{"formula": "PtPd3Ti4", "sg": "Fmm2, no. 42", "xc": "mBEEF", "remark": "doubtful: it includes the strain energy of another functional's geometry", "ΔH_mix relative to TiPt (Pmma) and TiPd (Pmma) [meV per atom]": -8.026}